Computed values

Formula, Case, Functional, Remark, Harmonic frequency ω [cm-1]
α-cristobalite SiO2(101) with 4.9 single silanols per nm², "band of the bend of OH bonded to Al and Si (the higher in wavenumber of 2 such; one mode per cell) at the reacting site after the step O-SiMe3* + AlMe3 → O-AlMe2* + SiMe4 (earlier: SiMe3(NMe2) binds at O-H and loses NMe2 as HNMe2), 1.6 nm² cell", r2SCAN+rVV10, such values missed their lab check in r2SCAN+rVV10; the product may have lower forms, 1172